DFT results

Na3Cu4S4 (Pbam) by DFT-r2SCAN => heat of formation -0.76 eV/atom
Sc5Pd6Cu (Immm) by DFT-r2SCAN => Im ε_inter at ħω = 3 eV 7.6, Im ε_inter at ħω = 5 eV 14
Y4Bi2Sb (I-42d) by r2SCAN+rVV10 => Vzz(Sb) 7.92 ×10²¹ V/m², Sb quadrupolar asymmetry parameter ηQ 0.00, magnitude of e²qQ/h at the Sb site 104 MHz, highest NQR transition frequency for Sb 31.2 MHz
RhCuZn2 (Fm-3m) by DFT-r2SCAN => Im ε_inter at ħω = 0.5 eV 40, Im ε_inter at ħω = 0.75 eV 25, Im ε_inter at ħω = 1 eV 6.5, Im ε_inter at ħω = 1.25 eV 5.2, Im ε_inter at ħω = 1.5 eV 9.6, Im ε_inter at ħω = 2 eV 12